DFT results

Task: estimate the LDA result for Mn impurity at the hcp Ru (11-24)[1-100] symmetric tilt GB (substituting for Ru, 3.1 solute atoms per nm²).
Answer: magnetic moment of the Mn solute 2.82 μB